## Ca2Rh3As [R-3m], neutral B interstitial, 24-atom cell, from the pure elements
PET-MAD-S 1.6 (machine-learned potential) results
E_form: 1.23 eV

## YMnSiN, (100) thin film, thickness ≈ 7 Å, indices referred to the ordered cell, Fe substituted for the outermost Mn
DFT-HSE06 results
DOS near EF (about ±0.2 eV): 0.164 states/eV per atom
spin polarization near the Fermi level: -42.68 %
highest spin magnetic moment among all atomic sites: 2.729 μB